Formula  Case  Theory  Remark  Electric quadrupole coupling constant C_Q of the O-17 nucleus [MHz]
low-density a-InGaZnO4 (ρ = 5.53 g/cm³)  O atom (bonded to 2 In and 1 Zn; to 3 In and 1 Zn without the defect; 3.89 Å from the defect) at an O vacancy (charge +2; the missing O was bonded to 2 In, 1 Ga and 1 Zn; nearest metals Ga at 2.0 Å, Zn at 2.0 Å, In at 2.2 Å, In at 2.7 Å and In at 2.8 Å)  HSE06 on r2SCAN geometries  such values missed their lab check; a learned potential made the glass; the sign means little, as η is near 1  -3.68